a hydrogen-like model (on r2SCAN+rVV10's band mass) predicts that a chlorine substitutional on sulfur in Ag2HfS3 [P31m] (remark: a hydrogen-like estimate) has a depth of the impurity donor level below the bottom of the conduction band of 0.03 eV and a deepest defect level measured from the nearest band edge of 0.03 eV.